## tetragonal Pd2TaIn (space group P4/mmm)
r2SCAN results
resistivity times mean free path along worst axis: 11.1 ×10⁻¹⁶ Ω m²

## orthorhombic MoNi5Pt6 (space group Cmmm)
r2SCAN results
resistivity times mean free path along worst axis: 12.9 ×10⁻¹⁶ Ω m²
spin polarisation of current: 13 %